* YPS in Pnma: r2SCAN shifted to the HSE06 gap computed absorption onset energy minus bandgap 0.05 eV, direct optical absorption onset E_onset at 10 μm⁻¹ 2.65 eV, α_direct at λ = 589 nm 6.3 per μm, ideal PCE at 0.5 μm absorber thickness (direct transitions only) 23.1 %
* Y3Al11 in Immm: DFT-r2SCAN optical reflectivity R at 450 nm 65 %, optical reflectivity R at 550 nm 65 %, optical reflectivity R at 633 nm 65 %, optical reflectivity R at 650 nm 65 %
* Rb3Ba2RhO6 in C2/m: DFT-r2SCAN Rb 4p orbital occupancy per atom 5.9, mean energy of the filled rubidium 4p states measured from the valence band edge -11.46 eV, Ba 5p orbital occupancy per atom 5.8, mean energy of the filled barium 5p states measured from the valence band edge -11.75 eV, Rh 4d orbital occupancy per atom 6.8, mean energy of the filled rhodium 4d states measured from the valence band edge -3.96 eV
* TlPbInBr6 in P-31c: r2SCAN+rVV10 electron effective mass for density of states calculations 3.1 m_e, Nc at 300 K 1.4e+20 cm^-3, energy separation between the two lowest conduction bands 0.00 eV, hole effective mass mh* 1.2 m_e, mh* (DOS) 1.2 m_e, effective density of states for holes at T = 300 K 3.2e+19 cm^-3